Relaxed structures from a DFT study of a Ga dangling bond (backed by three As) near the interface of Al2O3 on In0.5Ga0.5As(110)

They can include metastable forms and reference structures, such as a clean host or a free molecule. Learned potentials proposed many of the starting structures, and made any amorphous part.

A reaction's end (Al60As54Ga30H4In24O90), relaxed in r2SCAN:
262
Lattice="11.849 0 0 0 12.4576 0 0.4713 -0.3127 30.4117" pbc="T T T"
As 1.652 4.048 0.067
As 7.358 8.266 0.172
As 1.602 8.465 0.177
As 1.578 0.022 0.329
As 7.815 4.145 0.44
Ga 9.081 1.914 0.657
Ga 8.891 6.458 0.661
Ga 8.919 10.041 0.73
H 2.693 7.567 0.76
As 7.727 12.296 0.801
Ga 2.718 2.075 0.882
Ga 2.729 10.467 0.903
H 8.535 12.313 2.082
In 0.283 4.15 2.315
In 6.137 4.175 2.538
As 4.397 6.12 2.491
As 10.46 6.202 2.537
In 6.042 8.144 2.451
In 0.25 8.26 2.472
In 0.143 12.391 2.534
As 4.457 2.117 2.607
As 10.491 2.075 2.642
As 4.429 10.247 2.619
As 10.426 10.27 2.646
In 5.85 12.402 2.706
As 1.714 4.116 4.561
As 7.688 4.101 4.641
Ga 3.18 6.133 4.628
Ga 9.055 6.187 4.626
As 1.772 8.203 4.607
As 7.633 8.232 4.568
As 1.739 12.396 4.632
Ga 9.017 2.014 4.661
Ga 3.078 2.05 4.686
Ga 3.077 10.305 4.695
Ga 8.984 10.31 4.665
As 7.609 12.404 4.676
In 0.133 -0.058 6.704
As 10.382 2.012 6.727
In 0.13 4.092 6.656
In 6.075 4.096 6.725
As 4.466 6.156 6.732
As 10.384 6.168 6.712
In 0.134 8.239 6.661
In 6.071 8.223 6.685
As 4.477 10.311 6.721
As 10.38 10.321 6.702
In 6.05 -0.048 6.782
As 4.453 2.03 6.751
As 1.726 -0.06 8.785
As 7.662 -0.054 8.839
Ga 3.074 2.031 8.82
Ga 9.03 2.017 8.814
As 1.702 4.096 8.77
As 7.665 4.087 8.813
Ga 3.077 6.168 8.774
Ga 9.029 6.166 8.801
As 1.712 8.246 8.757
As 7.669 8.241 8.769
Ga 3.088 10.316 8.764
Ga 9.024 10.325 8.774
As 4.462 6.158 10.815
In 6.062 8.226 10.844
As 4.487 10.315 10.789
As 10.368 10.326 10.838
In 11.982 -0.055 10.87
In 6.043 -0.038 10.91
As 4.44 2.022 10.9
As 10.374 2.02 10.899
In 6.058 4.085 10.895
In 11.987 4.082 10.884
As 10.387 6.162 10.886
In 11.98 8.251 10.855
Ga 8.919 10.348 12.845
As 1.767 -0.093 12.928
Ga 3.117 6.166 12.87
As 7.621 8.224 12.949
As 1.763 8.25 12.904
Ga 3.165 10.315 12.856
As 7.593 -0.017 13.014
Ga 3.118 2 13.013
Ga 8.987 2.026 12.972
As 1.769 4.086 12.95
As 7.612 4.105 13.015
Ga 9.004 6.165 12.956
In 11.857 -0.117 14.865
In 11.95 8.322 14.94
As 10.268 10.287 14.854
As 4.578 10.386 14.87
As 10.458 2.043 14.978
In 12.047 4.096 15.04
As 4.383 6.159 14.981
As 10.437 6.167 14.996
In 6.007 8.211 15.036
In 6.007 4.081 15.129
As 4.455 1.994 15.155
In 6.235 -0.011 15.308
Ga 2.617 6.459 16.687
Ga 3.029 10.322 16.737
As 1.608 -0.088 16.925
Ga 8.921 10.266 16.917
Ga 2.801 2.032 17.018
As 7.922 3.834 16.989
Ga 9.02 6.024 17.007
As 1.39 8.493 17.147
As 7.575 8.062 17.165
Ga 9.592 1.773 17.302
As 1.504 4.262 17.323
As 7.813 -0.02 17.439
H 3.998 10.454 17.983
H 7.168 3.981 18.296
O 3.586 6.631 18.328
O 10.328 9.979 18.28
O 10.815 2.811 18.454
O 3.399 1.438 18.901
O 9.974 5.536 18.857
O 10.463 0.477 19.037
O 4.974 4.053 19.136
Al 11.34 4.428 19.09
Al 10.978 11.335 19.198
Al 2.1 0.132 19.288
Al 3.781 5.27 19.4
Al 3.857 7.833 19.582
Al 7.036 8.427 19.61
O 5.158 9.012 19.573
Al 9.735 9.09 19.716
O 8.042 9.858 19.678
O 0.784 11.171 19.731
O 8.759 7.648 19.877
Al 11.165 1.812 19.964
Al 4.019 2.669 19.995
O 6.261 11.552 20.064
O 2.77 4.068 20.237
O 1.103 1.352 20.275
Al 8.996 6.013 20.253
Al 4.848 10.6 20.32
O 3.192 11.269 20.25
O 5.932 2.284 20.41
Al 6.239 4 20.39
O 0.706 5.691 20.412
O 2.292 8.355 20.352
O 7.342 5.374 20.536
O 4.511 6.483 20.528
Al 1.878 10.097 20.536
O 10.94 3.596 20.742
O 11.28 8.531 20.661
Al 6.309 0.66 20.757
O 10.062 10.734 20.757
Al 8.094 11.185 20.757
Al 0.781 7.383 20.896
O 8.041 0.511 21.108
O 6.688 7.931 21.386
Al 1.65 4.599 21.497
Al 5.932 6.304 21.607
O 10.664 1.181 21.693
O 3.545 2.133 21.683
Al 1.853 1.774 21.803
O 5.44 4.48 21.917
O 9.82 5.917 21.875
Al 11.169 9.942 21.969
O 5.239 0.399 22.08
O 4.968 10.17 22.095
Al 9.004 1.392 22.233
Al 10.206 4.184 22.249
O 1.177 9.956 22.153
O 7.752 10.469 22.388
O 1.131 3.187 22.533
Al 6.447 9.241 22.539
O 8.737 3.127 22.61
O 2.613 5.428 22.718
O 0.56 7.068 22.71
O 1.411 0.485 22.966
Al 4.818 1.958 23.004
Al 10.619 7.141 23.001
Al 11.463 0.411 23.066
O 5.191 6.576 23.177
O 10.409 8.87 23.174
Al 4.751 11.588 23.233
Al 4.312 5.013 23.336
O 11.026 11.23 23.297
O 8.927 0.424 23.716
O 11.122 4.372 23.735
Al 1.955 9.652 23.714
O 2.882 8.17 23.817
O 6.441 1.949 23.9
Al 1.952 6.61 23.915
Al 7.946 11.369 23.943
Al 7.587 3.284 24.114
O 4.268 3.406 24.055
O 3.205 10.875 24.134
O 4.085 0.717 24.164
O 6.126 8.727 24.173
O 6.247 11.666 24.19
Al 0.461 2.983 24.32
O 11.175 1.544 24.382
Al 4.517 7.641 24.397
Al 2.342 0.556 24.491
O 10.117 6.704 24.624
Al 10.706 10.025 24.595
O 6.927 4.746 24.65
O 3.579 6.021 24.91
O 0.686 9.664 24.911
O 2.058 2.227 24.967
O 8.853 10.258 24.952
Al 9.493 1.262 25.238
Al 5.984 0.639 25.288
Al 11.226 5.328 25.273
O 8.813 2.905 25.354
O 0.895 6.398 25.395
Al 3.684 2.786 25.592
O 12.09 3.838 25.877
Al 6.542 8.51 25.893
O 2.049 -0.216 26.039
O 7.707 0.452 25.97
Al 3.325 11.016 25.97
O 7.512 7.012 26.067
O 4.808 8.174 26.117
Al 9.262 7.028 26.153
O 5.004 1.798 26.35
Al 6.843 5.31 26.279
O 4.929 11.476 26.309
O 10.765 10.32 26.368
Al 3.764 5.607 26.638
O 2.982 3.984 26.751
O 10.186 5.647 26.767
O 2.515 9.703 26.822
Al 0.646 9.944 26.767
Al 8.972 10.102 26.78
O 10.065 1.397 26.893
O 7.127 9.821 26.916
O 5.36 5.438 27.063
Al 1.171 6.818 27.142
Al 8.971 3.047 27.157
Al 1.314 3.663 27.291
O 9.439 8.371 27.277
O 2.891 6.959 27.444
O 7.725 4.315 27.482
Al 3.732 8.563 27.515
O 12.143 8.277 27.596
Al 7.918 0.342 27.736
Al 5.755 10.737 27.694
Al 1.753 0.311 27.811
O 0.928 1.949 27.791
O 0.731 5.28 27.959
O 0.498 11.444 27.965
O 9.068 11.458 27.986
Al 4.951 1.212 28.098
Al 11.079 1.845 28.246
O 6.276 -0.12 28.308
O 3.385 0.54 28.256
O 8.018 1.997 28.276
O 10.398 3.499 28.309
Al 10.845 5.205 28.356
O 4.741 9.576 28.472
Al 10.641 8.251 28.616
Al 10.72 11.473 28.791
Al 6.941 3.339 28.863
O 5.414 2.586 29.033
O 10.51 6.607 29.353
O 10.697 0.697 29.507
O 10.587 9.803 29.496
Ga 4.291 5.209 30.368

A reaction's end (Al60As54Ga30H4In24O90), relaxed in r2SCAN:
262
Lattice="11.849 0 0 0 12.4576 0 0.4713 -0.3127 30.4117" pbc="T T T"
Ga 3.841 6.761 0.034
As 1.576 3.867 0.146
As 1.696 8.298 0.134
As 7.362 8.267 0.208
As 1.6 12.387 0.33
As 7.819 4.151 0.429
Ga 9.057 1.905 0.656
H 2.598 4.883 0.651
Ga 8.903 6.456 0.667
Ga 8.95 10.031 0.738
Ga 2.724 10.314 0.848
As 7.729 12.28 0.804
Ga 2.768 1.93 0.949
H 8.541 12.29 2.083
In 0.201 4.091 2.423
In 0.355 8.21 2.385
In 6.123 4.225 2.5
As 4.421 6.193 2.527
As 10.474 6.21 2.545
In 6.091 8.206 2.524
In 0.157 12.331 2.531
As 10.469 2.003 2.644
As 4.487 2.131 2.643
As 4.427 10.264 2.612
As 10.465 10.204 2.651
In 5.862 12.402 2.719
As 1.733 4.134 4.585
As 7.679 4.109 4.616
Ga 3.178 6.182 4.647
Ga 9.069 6.183 4.633
As 1.763 8.226 4.609
As 7.671 8.241 4.619
As 1.746 12.401 4.636
Ga 9.003 2.015 4.668
Ga 3.079 2.055 4.707
Ga 3.092 10.312 4.692
Ga 9.024 10.313 4.669
As 7.622 12.394 4.685
In 0.142 -0.047 6.708
As 10.384 2.02 6.725
In 0.138 4.098 6.674
In 6.086 4.102 6.717
As 4.474 6.16 6.743
As 10.392 6.171 6.722
In 0.138 8.247 6.665
In 6.073 8.231 6.707
As 4.48 10.318 6.727
As 10.394 10.332 6.718
In 6.058 -0.048 6.788
As 4.464 2.035 6.762
As 1.733 -0.052 8.79
As 7.667 -0.047 8.845
Ga 3.083 2.036 8.829
Ga 9.034 2.025 8.815
As 1.71 4.1 8.783
As 7.668 4.093 8.812
Ga 3.083 6.173 8.782
Ga 9.033 6.172 8.807
As 7.677 8.248 8.783
As 1.718 8.25 8.76
Ga 3.091 10.321 8.768
Ga 9.03 10.334 8.782
As 4.467 6.164 10.822
As 4.49 10.321 10.793
As 10.373 10.332 10.845
In 6.046 -0.034 10.914
In 11.986 -0.049 10.872
As 4.446 2.028 10.908
As 10.377 2.025 10.9
In 6.063 4.09 10.895
In 11.989 4.088 10.892
As 10.391 6.168 10.891
In 6.065 8.232 10.852
In 11.984 8.257 10.857
Ga 8.922 10.354 12.849
As 1.769 -0.087 12.93
Ga 3.119 6.17 12.874
As 1.766 8.255 12.907
Ga 3.166 10.32 12.858
As 7.596 -0.012 13.017
Ga 3.12 2.005 13.017
Ga 8.988 2.031 12.972
As 1.771 4.091 12.956
As 7.615 4.111 13.015
Ga 9.006 6.171 12.959
As 7.625 8.229 12.955
In 11.857 -0.113 14.864
In 11.952 8.328 14.941
As 10.269 10.291 14.857
As 4.58 10.392 14.87
As 10.459 2.047 14.977
In 12.047 4.1 15.042
As 4.384 6.164 14.984
As 10.44 6.173 14.998
In 6.007 8.216 15.037
In 6.007 4.086 15.128
As 4.456 1.999 15.157
In 6.235 -0.005 15.308
Ga 2.616 6.465 16.686
Ga 3.033 10.328 16.737
As 1.61 -0.084 16.922
Ga 8.918 10.27 16.918
Ga 2.801 2.035 17.017
As 7.922 3.839 16.985
Ga 9.019 6.03 17.005
As 1.391 8.5 17.149
As 7.572 8.066 17.165
Ga 9.588 1.776 17.297
As 1.503 4.267 17.324
As 7.81 -0.016 17.439
H 4.001 10.463 17.983
H 7.167 3.982 18.292
O 3.585 6.636 18.326
O 10.326 9.982 18.28
O 10.812 2.814 18.447
O 3.399 1.441 18.899
O 9.972 5.541 18.852
O 10.461 0.479 19.03
O 4.974 4.056 19.134
Al 11.336 4.431 19.083
Al 10.974 11.338 19.198
Al 2.098 0.134 19.285
Al 3.781 5.274 19.396
Al 3.853 7.837 19.582
Al 7.032 8.432 19.609
O 5.154 9.015 19.573
Al 9.731 9.095 19.715
O 8.039 9.863 19.677
O 0.781 11.174 19.729
O 8.755 7.653 19.874
Al 11.161 1.815 19.956
Al 4.018 2.673 19.991
O 6.256 11.553 20.063
O 2.769 4.072 20.234
Al 8.992 6.019 20.246
O 1.099 1.355 20.269
Al 4.844 10.602 20.321
O 3.188 11.272 20.25
O 5.929 2.288 20.412
Al 6.237 4.005 20.389
O 0.702 5.695 20.411
O 2.288 8.357 20.354
O 7.34 5.378 20.532
O 4.51 6.486 20.526
Al 1.873 10.1 20.536
O 10.933 3.599 20.734
O 11.275 8.533 20.662
Al 6.304 0.662 20.754
O 10.059 10.737 20.757
Al 8.089 11.187 20.759
Al 0.777 7.386 20.896
O 8.035 0.513 21.103
O 6.686 7.936 21.386
Al 1.649 4.604 21.492
Al 5.93 6.309 21.605
O 10.659 1.183 21.684
O 3.541 2.135 21.677
Al 1.851 1.775 21.796
O 5.44 4.487 21.917
O 9.813 5.924 21.868
Al 11.164 9.944 21.97
O 5.235 0.401 22.077
O 4.963 10.172 22.097
Al 9 1.395 22.227
Al 10.196 4.19 22.236
O 1.173 9.959 22.152
O 7.746 10.471 22.39
O 1.128 3.19 22.524
Al 6.441 9.242 22.543
O 8.73 3.13 22.601
O 2.61 5.431 22.715
O 0.554 7.072 22.709
O 1.407 0.489 22.961
Al 4.815 1.962 22.997
Al 10.611 7.145 22.998
Al 11.459 0.411 23.055
O 5.186 6.585 23.173
O 10.404 8.873 23.175
Al 4.745 11.592 23.231
Al 4.31 5.019 23.334
O 11.02 11.234 23.296
O 8.92 0.426 23.709
O 11.116 4.379 23.716
Al 1.95 9.655 23.714
O 2.876 8.172 23.823
O 6.436 1.953 23.895
Al 1.947 6.61 23.913
Al 7.94 11.371 23.945
O 4.262 3.408 24.046
Al 7.581 3.29 24.107
O 3.198 10.881 24.133
O 4.077 0.724 24.159
O 6.12 8.731 24.18
O 6.241 11.67 24.189
Al 0.45 2.986 24.296
O 11.167 1.547 24.366
Al 4.512 7.644 24.402
Al 2.335 0.561 24.488
O 6.921 4.75 24.647
O 10.106 6.708 24.622
Al 10.701 10.03 24.597
O 3.581 6.019 24.904
O 0.681 9.671 24.91
O 2.046 2.233 24.966
O 8.849 10.263 24.956
Al 9.488 1.265 25.226
Al 5.98 0.644 25.284
O 8.81 2.909 25.344
Al 11.211 5.33 25.258
O 0.888 6.383 25.389
Al 3.683 2.785 25.582
O 12.062 3.831 25.855
Al 6.536 8.511 25.9
O 2.051 -0.204 26.042
O 7.704 0.458 25.964
Al 3.319 11.017 25.969
O 7.508 7.013 26.072
O 4.802 8.173 26.126
Al 9.259 7.033 26.159
O 5 1.8 26.344
Al 6.84 5.31 26.279
O 4.922 11.48 26.308
O 10.761 10.319 26.371
Al 3.766 5.606 26.633
O 2.975 3.984 26.737
O 10.187 5.648 26.762
O 2.509 9.707 26.822
Al 0.643 9.94 26.768
Al 8.97 10.1 26.786
O 10.075 1.405 26.874
O 7.122 9.824 26.921
Al 8.974 3.049 27.146
O 5.357 5.419 27.067
Al 1.163 6.806 27.138
Al 1.303 3.661 27.236
O 9.436 8.371 27.289
O 2.881 6.955 27.419
O 7.73 4.315 27.476
Al 3.719 8.561 27.528
O 12.133 8.267 27.573
Al 7.909 0.342 27.731
Al 5.748 10.742 27.695
Al 1.752 0.318 27.812
O 0.931 1.972 27.818
O 0.734 5.254 27.957
O 0.491 11.46 27.957
O 9.066 11.467 27.982
Al 4.947 1.225 28.096
Al 11.07 1.844 28.235
O 6.269 -0.114 28.305
O 3.379 0.563 28.263
O 8.031 1.995 28.269
O 10.397 3.498 28.309
Al 10.842 5.203 28.35
O 4.731 9.585 28.476
Al 10.656 8.252 28.624
Al 10.717 11.478 28.789
Al 6.948 3.334 28.853
O 5.423 2.594 29.023
O 10.51 6.602 29.351
O 10.696 0.706 29.505
O 10.58 9.812 29.489

A reaction's end (Al60As54Ga30H4In24O90), relaxed in r2SCAN:
262
Lattice="11.849 0 0 0 12.4576 0 0.4713 -0.3127 30.4117" pbc="T T T"
As 1.657 4.133 0.125
As 1.628 8.241 0.171
As 7.357 8.269 0.176
As 1.635 12.447 0.297
As 7.814 4.151 0.43
Ga 3.096 6.2 0.474
Ga 9.067 1.908 0.649
Ga 8.892 6.462 0.663
Ga 8.934 10.034 0.728
Ga 2.769 2.106 0.848
Ga 2.736 10.306 0.799
As 7.725 12.287 0.796
H 8.533 12.3 2.077
In 0.229 4.136 2.34
In 0.279 8.226 2.427
In 6.117 4.174 2.497
In 6.058 8.219 2.464
In 0.173 12.365 2.485
As 10.491 2.038 2.624
As 4.458 2.125 2.614
As 4.434 6.172 2.571
As 10.442 6.206 2.551
As 10.45 10.248 2.635
As 4.405 10.265 2.594
In 5.844 12.405 2.694
Ga 9.008 2.023 4.645
As 1.696 4.123 4.565
As 7.67 4.111 4.614
Ga 9.043 6.19 4.63
As 1.744 8.224 4.611
As 7.64 8.245 4.578
As 1.733 12.403 4.615
Ga 3.067 2.06 4.686
Ga 3.128 6.16 4.651
Ga 3.074 10.312 4.681
Ga 9.001 10.318 4.653
As 7.61 12.405 4.663
In 0.13 -0.048 6.689
As 4.448 2.034 6.746
As 10.371 2.019 6.715
In 0.12 4.099 6.664
In 6.071 4.098 6.71
As 4.463 6.163 6.721
As 10.374 6.174 6.715
In 0.118 8.249 6.668
In 6.063 8.237 6.684
As 4.47 10.322 6.712
As 10.375 10.334 6.702
In 6.05 -0.042 6.771
As 1.719 -0.052 8.775
As 7.654 -0.046 8.834
Ga 3.071 2.036 8.817
Ga 9.023 2.025 8.806
As 1.698 4.102 8.77
As 7.656 4.093 8.804
Ga 3.072 6.174 8.765
Ga 9.02 6.173 8.801
As 7.662 8.248 8.768
As 1.708 8.253 8.755
Ga 3.083 10.325 8.757
Ga 9.017 10.334 8.771
As 4.458 6.163 10.807
In 6.056 8.233 10.843
As 4.481 10.322 10.784
As 10.363 10.332 10.835
In 6.038 -0.033 10.908
In 11.977 -0.049 10.864
As 4.435 2.027 10.898
As 10.369 2.026 10.891
In 6.053 4.089 10.889
In 11.982 4.088 10.885
As 10.382 6.168 10.884
In 11.976 8.257 10.854
Ga 8.916 10.353 12.844
As 1.761 -0.088 12.924
As 1.765 4.091 12.95
Ga 3.113 6.17 12.865
As 7.617 8.229 12.947
As 1.76 8.255 12.902
Ga 3.161 10.32 12.852
As 7.59 -0.013 13.011
Ga 3.114 2.005 13.011
Ga 8.984 2.031 12.967
As 7.608 4.109 13.009
Ga 8.999 6.17 12.955
In 11.855 -0.113 14.864
In 11.948 8.326 14.939
As 10.266 10.29 14.853
As 4.576 10.39 14.867
As 10.455 2.047 14.974
In 12.044 4.099 15.041
As 4.381 6.163 14.976
As 10.435 6.171 14.995
In 6.005 8.215 15.037
In 6.004 4.084 15.124
As 4.452 1.996 15.153
In 6.234 -0.008 15.307
Ga 2.618 6.461 16.687
Ga 3.028 10.323 16.735
As 1.608 -0.086 16.924
Ga 8.92 10.269 16.919
Ga 2.801 2.034 17.018
As 7.92 3.84 16.985
Ga 9.02 6.029 17.007
As 1.389 8.494 17.146
As 7.573 8.066 17.166
Ga 9.587 1.781 17.297
As 1.503 4.264 17.324
As 7.812 -0.016 17.439
H 3.996 10.451 17.982
H 7.165 3.984 18.292
O 3.589 6.632 18.328
O 10.328 9.98 18.281
O 10.811 2.811 18.452
O 3.401 1.44 18.901
O 9.975 5.538 18.857
O 10.462 0.476 19.038
O 4.979 4.053 19.14
Al 11.339 4.428 19.089
Al 10.979 11.336 19.2
Al 2.101 0.133 19.288
Al 3.787 5.272 19.4
Al 3.859 7.835 19.582
Al 7.036 8.43 19.613
O 5.159 9.014 19.576
Al 9.736 9.092 19.718
O 8.043 9.861 19.68
O 0.786 11.171 19.73
O 8.759 7.65 19.878
Al 11.164 1.812 19.962
Al 4.021 2.671 19.996
O 6.262 11.552 20.068
O 2.774 4.071 20.238
O 1.104 1.353 20.274
Al 8.998 6.015 20.254
Al 4.85 10.601 20.326
O 3.194 11.27 20.251
O 5.933 2.285 20.419
Al 6.242 4.002 20.396
O 0.708 5.691 20.416
O 2.293 8.355 20.353
O 7.345 5.375 20.538
O 4.514 6.485 20.529
Al 1.879 10.098 20.537
O 10.94 3.595 20.74
O 11.282 8.531 20.662
Al 6.309 0.66 20.762
O 10.064 10.733 20.76
Al 8.095 11.184 20.762
Al 0.783 7.383 20.899
O 8.041 0.511 21.11
O 6.69 7.934 21.389
Al 1.657 4.601 21.5
Al 5.933 6.307 21.609
O 10.666 1.18 21.692
O 3.545 2.133 21.683
Al 1.854 1.773 21.803
O 5.444 4.485 21.922
O 9.822 5.919 21.876
Al 11.17 9.941 21.971
O 5.237 0.397 22.083
O 4.968 10.17 22.102
Al 9.007 1.393 22.234
Al 10.208 4.186 22.247
O 1.18 9.956 22.155
O 7.752 10.469 22.393
O 1.134 3.188 22.532
Al 6.447 9.24 22.545
O 8.739 3.128 22.609
O 2.618 5.428 22.724
O 0.563 7.07 22.713
O 1.413 0.485 22.967
Al 4.818 1.959 23.003
Al 10.622 7.14 23.005
Al 11.465 0.408 23.063
O 5.192 6.582 23.179
O 10.41 8.868 23.175
Al 4.75 11.589 23.239
Al 4.319 5.016 23.344
O 11.026 11.229 23.298
O 8.93 0.422 23.717
O 11.125 4.374 23.732
Al 1.957 9.652 23.717
O 2.885 8.171 23.828
O 6.445 1.951 23.896
Al 1.956 6.609 23.919
Al 7.948 11.368 23.948
Al 7.59 3.287 24.113
O 4.27 3.404 24.055
O 3.201 10.88 24.139
O 4.086 0.721 24.168
O 6.128 8.728 24.182
O 6.249 11.669 24.194
Al 0.463 2.983 24.314
O 11.177 1.544 24.376
Al 4.52 7.641 24.408
Al 2.341 0.554 24.496
O 10.121 6.705 24.629
Al 10.706 10.023 24.596
O 6.924 4.745 24.653
O 3.591 6.018 24.917
O 0.687 9.666 24.911
O 2.058 2.227 24.97
O 8.851 10.253 24.957
Al 9.499 1.263 25.235
Al 5.994 0.647 25.282
Al 11.227 5.327 25.273
O 8.817 2.905 25.351
O 0.899 6.39 25.395
Al 3.689 2.782 25.591
O 12.086 3.832 25.873
Al 6.547 8.508 25.9
O 2.048 -0.212 26.048
O 7.714 0.454 25.967
Al 3.322 11.017 25.977
O 7.518 7.01 26.071
O 4.814 8.174 26.13
Al 9.268 7.028 26.162
O 5.018 1.8 26.346
Al 6.847 5.307 26.284
O 4.929 11.465 26.313
O 10.765 10.317 26.368
Al 3.775 5.604 26.649
O 2.987 3.981 26.75
O 10.188 5.64 26.768
O 2.515 9.702 26.827
Al 0.646 9.943 26.768
Al 8.976 10.095 26.787
O 10.082 1.405 26.885
O 7.129 9.816 26.929
O 5.369 5.43 27.077
Al 1.176 6.816 27.144
Al 8.98 3.045 27.155
Al 1.318 3.665 27.274
O 9.445 8.367 27.29
O 2.894 6.957 27.438
O 7.729 4.306 27.481
Al 3.731 8.56 27.525
O 12.142 8.274 27.582
Al 7.918 0.335 27.734
Al 5.752 10.732 27.701
Al 1.756 0.31 27.831
O 0.941 1.965 27.824
O 0.735 5.272 27.956
O 0.492 11.449 27.962
O 9.072 11.46 27.984
Al 4.962 1.213 28.094
O 3.394 0.553 28.244
Al 11.083 1.847 28.246
O 6.279 -0.125 28.307
O 8.032 1.988 28.273
O 10.4 3.497 28.317
Al 10.849 5.202 28.358
O 4.729 9.581 28.491
Al 10.661 8.249 28.626
Al 10.72 11.475 28.792
Al 6.948 3.323 28.857
O 5.424 2.576 29.037
O 10.507 6.601 29.356
O 10.696 0.702 29.508
O 10.583 9.807 29.495
H 4.642 5.897 29.742
